First-principles data

- interfacial Si dangling bond (O₂Si back-bonds) at the Si(001)/SiO2 interface, structural model 2, 0.9 Å into the amorphous SiO2 from interface 1, total charge 0, reaction: Si• + HF → Si-F + H: HSE06 hybrid DFT (remark: one path at one site in one model; a route with other bond changes is lower; the released atom ends up bonded, not free; an end point may not be fully relaxed; more than one step, with one saddle converged; not checked against measurements) apparent reaction barrier measured from the isolated neutral dangling bond and gaseous HF 0.85 eV
- amorphous phase of In-Ga-Zn-O with 2:1:3 cation stoichiometry, In atom (bonded to 6 O; 3.65 Å from the defect) at interstitial H (charge -1; as H on metal; nearest metals Ga at 1.6 Å, Ga at 2.0 Å, Zn at 2.6 Å, Zn at 3.1 Å and In at 3.3 Å): LAK on r²SCAN geometries (remark: such values missed their lab check, which had only other elements; a learned potential made the glass; usually not the lowest form at this charge) C_Q (e²qQ/h) of ¹¹⁵In -127 MHz
- (0001) face of beta-Si3N4 carrying 6.0 NH2 and 6.0 NH groups per square nanometer, etch step (*N)2(*NH)SiF + HCl(g) + NH3(g) → (*N)2SiClF···*NH2 + NH3(g) (HCl adding across the Si-N back bond (to *NH), with NH3 as the proton's relay), lateral cell size: 1.50 nm²: r²SCAN+rVV10 (remark: this method missed its lab check on barriers; a higher saddle may lie on the way; the saddle covers only a later part of the step; the saddle covers only part of the step) reverse activation energy from an intermediate 1.78 eV
- elementary step SiH2N(C(CH3)(NCH3))(CH3)* → SiH2* + Me-amd* on the (10-11) surface of ruthenium, Me-amd: N,N'-dimethylacetamidinate: harmonic transition-state theory on optB88-vdW//rev-vdW-DF2 (remark: the same calculation in rev-vdW-DF2 missed its lab check on barriers) log10 k_fwd (s⁻¹) at 200 °C 7.3, log10 k_fwd (s⁻¹) at 300 °C 8.4, log10 k_fwd (s⁻¹) at 400 °C 9.1, log10 k_b (s⁻¹ per site, unit coverages) at 300 °C 3.4